DFT results

## BiAsSe2Te, sheet, two layers, turned 180°, Te over Bi
PET-OMat-S+D3(BJ) (machine-learned potential) results
interlayer binding energy of the bilayer: 0.371 J/m²

## GaS, atomically thin sheet, 2L, parallel orientation, S eclipsing S
r2SCAN+D3(BJ) results
interlayer binding energy of the bilayer: 0.171 J/m²